Within PBEsol at r2SCAN's lattice, C on N's site in Si2N2O (Cmc21) (charge +1, C1 symmetry) is found to have a mean distance from C to 3 Si neighbours (for the defect's C) of 1.829 Å.
Interstitial C next to interstitial O in diamond cubic Si (Fd-3m) (charge +1, Cs symmetry) was studied in PBEsol at r2SCAN's lattice, where its mean distance from C to 3 Si neighbours (for the defect's C, 64-site cell, one k-point) equals 1.802 Å and its mean distance from O to 2 Si neighbours (for the defect's O, 64-site cell, one k-point) equals 1.773 Å.